{"compound": "Hf3Zr2Ti2N7 (hafnium zirconium titanium nitride)", "space_group": "C2/m, No. 12", "system": "iron substituting for titanium, 25% Fe", "method": "PBEsol+DMFT", "highest long-lived on-site d-electron moment in the paramagnetic (PM) phase [μB]": 2.731, "max. d-shell μ_inst [μB]": 2.851}
{"compound": "Tl3SeF", "space_group": "P21/m", "method": "DFT-HSE06", "remark": "doubtful: it includes the strain energy of another functional's geometry", "formation energy [eV/atom]": -0.9}
{"compound": "PbZnSe2 (lead zinc selenide)", "space_group": "P63mc, No. 186", "system": "bismuth substituting for lead, 1 in 8", "method": "BEEF-vdW", "calculated largest eigenvalue gap in the neighborhood of the Fermi level [eV]": 0.736, "calculated energy gap between occupied and unoccupied states [eV]": 0.000}
{"compound": "Ta5VN10 (tantalum vanadium nitride)", "space_group": "Amm2, No. 38", "method": "MACE-MPA-0 (machine-learned potential)", "remark": "doubtful: the cell and its end members may not have kept one structure", "ΔE_mix vs. Cmcm Ta3N5 and Cmcm V3N5 [meV/atom]": 9.989}
{"compound": "A15 Nb3Al", "space_group": "Pm-3n", "system": "Ti substituting for Nb, 1 in 24", "method": "DFT-r2SCAN", "density of states within about 0.4 eV of the Fermi energy [states/eV per atom]": 1.172}
{"compound": "AgNi5Se8 (silver nickel selenide)", "space_group": "I-4m2, No. 119", "system": "neutral selenium on the nickel site (4-fold site), 28-atom cell", "method": "HISS", "density of states within about 0.4 eV of the Fermi energy [states/eV per atom]": 0.385}
{"compound": "ordered PbS0.875Se0.125", "space_group": "Cmmm, No. 65", "system": "chlorine substituting for sulfur (site 2 of 3), 1 in 14", "method": "MACE-MPA-0 (machine-learned potential)", "energy of substitution [eV]": -0.6}
{"compound": "Sc3NiGa3Si2 (scandium nickel gallium silicide)", "space_group": "P31m, No. 157", "system": "neutral vacancy on the scandium sublattice, 27-atom cell", "method": "DFT-PBEsol", "density of states within about 0.4 eV of the Fermi energy [states/eV per atom]": 0.397}
{"compound": "dimagnesium tricarbide", "space_group": "C2/m, No. 12", "system": "lead substituting for magnesium, 4.17% Pb", "method": "DFT-HSE06", "calculated largest eigenvalue gap in the neighborhood of the Fermi level [eV]": 2.157, "calculated energy gap between occupied and unoccupied states [eV]": 2.157}
{"compound": "PdNiSn intermetallic", "space_group": "P21/m, No. 11", "method": "MACE-MPA-0 (machine-learned potential)", "volume [Å^3/atom]": 16}
{"compound": "In2SnO5 (indium tin oxide)", "space_group": "Cmcm, No. 63", "method": "DFT-PBEsol", "conduction-band effective mass [mₑ]": 0.20}
{"compound": "Ir3Co2 intermetallic", "space_group": "R-3m, No. 166", "system": "(10-11)-oriented surface, 4.6 Å film", "method": "DFT-PBEsol", "remark": "doubtful", "density of states within about 0.2 eV of the Fermi energy [states/eV per atom]": 1.508}
{"compound": "ZrPt4Pd intermetallic", "space_group": "Cmcm, No. 63", "method": "PET-OMAD-S (machine-learned potential)", "formation energy [eV/atom]": -0.7}
{"compound": "VHfTaC3 (vanadium hafnium tantalum carbide)", "space_group": "I4mm, No. 107", "system": "(100)-oriented surface, 7.8 Å film", "method": "DFT-PBEsol", "surface formation energy [J m⁻²]": 3.3}
{"compound": "CrZrTaC3", "space_group": "Imm2", "system": "Cl substituting for C (site 3 of 3), 1 in 15", "method": "DFT-PBEsol", "lattice parameter a [Å]": 3.146, "lattice parameter b [Å]": 4.521, "c-axis length [Å]": 9.388, "average distance from the impurity site to the 6 nearest atoms [Å]": 2.500, "volume change per atom [%]": 2.863}
{"compound": "Mg3Sc4Al", "space_group": "P4/mmm", "system": "neutral Sc-on-Al antisite, 32-atom cell", "method": "DFT-PBEsol", "density of states within about 0.4 eV of the Fermi energy [states/eV per atom]": 1.102}
{"compound": "IrRhNi2Al4 intermetallic", "space_group": "P4/mmm, No. 123", "system": "(110)-oriented surface, 10.4 Å film", "method": "N12", "E_vac − E_F [eV]": 4.6}
{"compound": "TlGaF6", "space_group": "R-3", "system": "Zn substituting for Ga, 1 in 4", "method": "DFT (LDA)", "total spin magnetic moment of the cell [μB]": 0.996, "maximum site-projected spin moment [μB]": 0.215}
{"compound": "ZrSn4S2Se8", "space_group": "Cm, No. 8", "system": "sheet, 2 layers", "method": "HSE06+D3(BJ)", "calculated VBM–CBM gap [eV]": 0.9}
{"compound": "CuBi intermetallic", "system": "antimony substituting for bismuth (11-fold site) in a sheet, 1 in 16", "method": "vdW-DF3-opt1", "remark": "doubtful: it includes the strain energy of another functional's geometry", "energy of substitution [eV]": 0.1}
{"compound": "Sr2SnO2S2", "space_group": "C2/m", "method": "DD-r2SCANH", "calculated largest eigenvalue gap in the neighborhood of the Fermi level [eV]": 4.283, "calculated energy gap between occupied and unoccupied states [eV]": 4.283}
{"compound": "MoRh4 intermetallic", "space_group": "C2/m, No. 12", "system": "tungsten substituting for molybdenum, 1 in 6", "method": "DFT-HSE06", "energy of substitution [eV]": -0.2}
{"compound": "ZnBi2O4 (zinc bismuth oxide)", "space_group": "C2/m, No. 12", "system": "(010)-oriented surface, 3.4 Å film", "method": "DFT-HSE06", "average nearest-neighbor distance [Å]": 1.992, "slab thickness d between the centres of the outermost atoms [Å]": 2.309, "smallest interatomic separation [Å]": 1.941}
{"compound": "NbMo3Se4Te4", "space_group": "P3m1, No. 156", "system": "vanadium substituting for molybdenum (next to 6 Se), 1 in 9", "method": "DFT-HSE06", "density of states within about 0.4 eV of the Fermi energy [states/eV per atom]": 0.344}